Task: estimate the r2SCAN on an unrelaxed geometry taken from a crystal result for gaseous Fe(C12H28N2)Cl2 (C12H28N2 has SMILES CN(CCN(C)C(C)(C)C)C(C)(C)C) (from the crystal with space group C2/c, 2 formula units per primitive cell).
Answer: energy of the S = 1 state relative to the S = 2 state 118 kJ/mol and energy of the S = 0 state relative to the S = 2 state 250 kJ/mol

Task: estimate the LAK on r2SCAN geometries result for an O atom (bonded to 3 In and 1 Zn; 3.34 Å from the defect) at interstitial H (charge -1; as a hydroxyl; nearest metals Zn at 2.5 Å, In at 2.6 Å, In at 2.6 Å, In at 2.7 Å and In at 3.1 Å) in amorphous In-Zn oxide (In:Zn = 5:1) (remark: such values missed their lab check; a learned potential made the glass; it may ionize in a larger cell; metals trap two of the electrons, and in HSE06 such forms are almost never as stable as charge +1; includes a lasting rearrangement of the glass).
Answer: quadrupole coupling C_Q of ¹⁷O -1.96 MHz

Q: What does rev-vdW-DF2//r2SCAN+rVV10 give for the reaction Hf* + 4 F* + Sn(acac)2(g) → Hf vacancy + HfF3(acac)(g) + SnF(acac)(g) at a top Hf atom (originally bonded to 6 F) on HfOF₂ (amorphous) (1.39 nm² cell) (remark: r2SCAN+rVV10 missed its lab check on which materials etch; one site of one small amorphous model)?
A: The overall reaction energy per atom removed is 1.82 eV.

Task: estimate the RPBE on r2SCAN geometries result for vacancy-mediated manganese diffusion in V₂N (divanadium nitride) (P-31m, no. 162) (on V's site, paired with a vacancy of V) (remark: the same calculation in r2SCAN missed its lab check).
Answer: activation energy of diffusion at a fixed vacancy concentration 2.04 eV

Q: What does PBEsol on rescaled r2SCAN geometries give for the N-O interstitial pair in RuAl (ruthenium aluminide) (Pm-3m, no. 221) (CsCl type structure, 108-site supercell, 4.22 Å apart, sharing 1 host neighbour, N beside 2 Al and 4 Ru, O beside 2 Al and 3 Ru) (remark: not checked against measurements; the interaction reaches far, so further shells and periodic images may matter)?
A: The binding energy (positive if they attract) is -0.094 eV.

Task: estimate the PBE0-D3(BJ)/SMD//B3LYP-D4 result for Si-O bond breaking by H₃PO₄(aq) in SiO₂ modeled as a Si(OH)₃-OSi(OH)₂F cluster (3 further explicit waters, etchant at 1 mol/L, associative path) (remark: this method missed its lab check).
Answer: Gibbs energy of the reactant complex relative to the separated reactants (25 °C) -5.5 kJ/mol, Gibbs energy of the first transition state relative to the separated reactants (Si-O forms and 2 H transfers, 25 °C) 57.9 kJ/mol, Gibbs energy of the first intermediate relative to the separated reactants (adduct, 25 °C) 31.6 kJ/mol, Gibbs energy of the second intermediate relative to the separated reactants (adduct, 25 °C) 48.2 kJ/mol, Gibbs energy of the third transition state relative to the separated reactants (Si-O breaks and H transfer, 25 °C) 64.5 kJ/mol and Gibbs energy of the product complex relative to the separated reactants (25 °C) 9.2 kJ/mol

Q: What does LAK on r2SCAN geometries give for an O atom (neighbours Ga at 1.98 Å (which has 5 O), Ga at 2.05 Å (4 O), In at 2.08 Å (3 O); 2.33 Å from the defect) at an O vacancy with one H 2.5 Å away (charge 0; as H on metal; the missing O was bonded to 1 In, 1 Ga and 1 Zn; the metals nearest to the vacant site are In at 2.0 Å, Zn at 2.2 Å, In at 2.6 Å, Ga at 3.1 Å and Zn at 3.1 Å) in underdense amorphous InGaZnO₄ of density 5.24 g/cm³ (remark: a learned potential made the glass; this form is never the stable one in HSE06)?
A: The net s spin on the atom (in its PAW sphere) is 0.003 electrons and the net p spin on the atom (in its PAW sphere) is 0.058 electrons.

Q: What does hybrid DFT (HSE06) give for an yttrium atom occupying an aluminum lattice site next to an yttrium atom occupying an aluminum lattice site in corundum (alumina) (charge +1, spin 1/2, about C1 symmetry)?
A: The net spin on all the Al atoms is -0.01 electrons, the net spin on all the O atoms is 1.01 electrons and the net spin on all the Y atoms is 0.01 electrons.

Task: estimate the r2SCAN on HSE06 geometries result for a calcium atom occupying a gallium lattice site next to a lithium atom occupying a gallium lattice site in beta-gallium oxide (charge -2, spin 1/2, on the Ga site with 4 O at a mean 1.84 Å and the Ga site with 6 O at a mean 2.00 Å, about C1 symmetry, nucleus: O with 1 Ga at 1.93 Å, 1 Li at 1.95 Å and 1 Ca at 2.28 Å, with the most spin).
Answer: quadrupole coupling eQVzz/h of ¹⁷O -14.5 MHz and net spin on the atom (in its Voronoi cell) 0.838 electrons

Q: What does RPBE on r2SCAN geometries give for solute Mg atoms in Mo₂C (dimolybdenum carbide) (Pbcn, no. 60) (rich limits set by the pure elements or spontaneous vacancies, ignoring other compounds) (remark: the same calculation in r2SCAN missed its lab check)?
A: The equilibrium activation energy of diffusion by Mo vacancies, from its most stable site (Mo-rich) is 5.03 eV and the equilibrium activation energy of diffusion by Mo vacancies, from its most stable site (C-rich) is 4.76 eV.

Task: estimate the DFT (r2SCAN) result for the Si vacancy (V_Si) near the SiO₂/4H-SiC(11-20) interface (2.3 Å into the 4H-SiC from interface 1, at a site bonded to 4 C, Fermi level at the VBM of 4H-SiC, against Si) (remark: one site in one model; the defect moves or rebonds away from this site; a broken-symmetry spin state; not checked against measurements).
Answer: formation energy (charge 0) 6.69 eV

Task: estimate the harmonic transition-state theory on r2SCAN+rVV10//rev-vdW-DF2 result for the reaction Rh(cyclo[C(CH2)CHCHCHCH])(chd)* → Rh(chd)* + cyclo[C(CH2)CHCHCHCH]* on Rh(111) (chd: 1,3-cyclohexadiene) (remark: the same calculation in rev-vdW-DF2 missed its lab check on barriers; an adsorbate's ring lies on the surface, and has nearly left its metal; no saddle, as the path falls straight to the products; the slab's lower magnetic state isn't used).
Answer: log10 of the forward rate constant in s⁻¹ (200 °C) 10.8, log10 of the forward rate constant in s⁻¹ (300 °C) 11.1 and log10 of the forward rate constant in s⁻¹ (400 °C) 11.4

Q: What does rev-vdW-DF2 give for the band of the bend of OH bonded to Si (mixed with the Si-O stretch of OH bonded to Si; motion of the slab's own bonds; 2 modes per cell) at the reacting site before the step O-H* + SiMe3(NC4H8) → O-SiMe2(NC4H8)* + CH4 on hydroxylated α-cristobalite SiO₂(101) (single silanols, 4.9 OH/nm²) (1.6 nm² cell) (remark: not checked against measurements)?
A: The infrared intensity (per cell, field normal to the surface) is 27 km/mol.

Q: What does RPBE//rev-vdW-DF2 give for the reaction Mo((CH3)3CN)(N(CH3)2)2* → Mo((CH3)3CN)(N(CH3)2)* + N(CH3)2* on Mo/N-terminated β-Mo2N(001) (remark: this method puts whole depositions too far uphill; the program warned about an electronic state)?
A: The reaction energy (each species adsorbed separately) is -0.43 eV.

Q: What does HSE06 on r2SCAN geometries give for an O atom (bonded to 2 In and 2 Zn at 1.95 to 2.49 Å) in a-InZnO (In:Zn = 1:5) (defect-free, quenched sample 6) (remark: such values missed their lab check; a learned potential made the glass; the sign means little, as η is near 1)?
A: The quadrupole coupling C_Q of ¹⁷O is -2.02 MHz.

Task: estimate the hybrid DFT (HSE06) result for interstitial O near the a-Al₂O₃/a-InGa₃Zn₂O₈ interface (3.6 Å into the amorphous Al2O3 from interface 1, bonded to 1 Al + 1 O at charge +1, bonded to 4 Al at charge -2) (remark: one site in one model; a metastable level; this method missed its lab check; includes rebonding).
Answer: mass-weighted displacement ΔQ between the charge states (0/-1) 7.8 amu^½ Å